Simulation summary

| Compound | Symmetry | System | Method | Remark | Result |
|---|---|---|---|---|---|
| LiAuH₂(11-20) surface | R-3m, rhombohedral | 14.1 Å slab | PBEsol | - | ionization energy 4.56 eV |
| Zr₂IrNi₃Si₄ | P-4m2, tetragonal | neutral iridium vacancy (V(Ir)), 40-atom supercell, referenced to the pure elements | r²SCAN | - | formation energy 2.22 eV |
| La5Ge2Sb | Fmmm | In substituting for Ge (site 2 of 2), 1 in 8 | LDA | - | density of states within about 0.4 eV of the Fermi level 1.089 states/eV per atom |
| Hf₆NiSe₂ | P31m, trigonal | neutral hafnium vacancy (V(Hf)) (11-fold site), supercell of 27 atoms | HSE06 | - | density of states within about 0.4 eV of the Fermi level 0.472 states/eV per atom |
| Ni₆PtGe₄ | P3m1, trigonal | indium substitutional on germanium (In(Ge)) (site 1 of 4), 1 out of 12 | HISS | - | density of states within about 0.4 eV of the Fermi level 0.279 states/eV per atom |
| Ni3N | P6322 | S substituting for N, 25% S | HISS | - | density of states within about 0.4 eV of the Fermi level 0.286 states/eV per atom |
| Ti₃PtC₂ | P6₃/mmc, hexagonal | neutral titanium vacancy (V(Ti)) (3-fold site), 48-atom supercell, referenced to the pure elements | r²SCAN | - | formation energy 4.90 eV |
| Ta₁₂Os₃Ru | I4/mmm, tetragonal | - | PBEsol | - | reflectance at 589 nm 52.67 %; refractive index at 589 nm 3.277; extinction coefficient at 589 nm 3.066; refractive index at 193 nm 1.560; extinction coefficient at 193 nm 2.954 |
| Nb₄B₂SnS | P-6m2, hexagonal | neutral sulfur vacancy (V(S)), supercell of 32 atoms | HISS | - | density of states within about 0.4 eV of the Fermi level 0.343 states/eV per atom |
| TaSe₂ | P-6m2, hexagonal | niobium substitutional on tantalum (Nb(Ta)) (site 1 of 3), 1 out of 12 | HSE06+D3(BJ) | doubtful: it includes the strain energy of another functional's geometry | substitution energy -0.10 eV |
| MoPt5Cu4 | P4/mmm | (101) surface, 8.2 Å film | PBEsol | - | density of states within about 0.2 eV of the Fermi level 0.833 states/eV per atom |
| NbPt₁₂Al₃ | P4/mmm, tetragonal | - | r²SCAN | - | lattice constant a 3.917 Å; lattice constant c 15.62 Å |
| Pt5Se6Te4 | P-1 | As substituting for Se (site 2 of 3), 1 in 12 | LDA | - | density of states within about 0.4 eV of the Fermi level 0.346 states/eV per atom |
| Zn2SnSiAs4 | I-42m | (100) surface, 11.4 Å film | HISS | - | calculated smallest direct gap 1.252 eV |
| Cr5Al | P4/mmm | (101) surface, 8.2 Å film | r²SCAN | doubtful | work function 3.85 eV |
| V₅Ir | Cmmm, orthorhombic | - | HSEsol | - | calculated band gap 0.00 eV |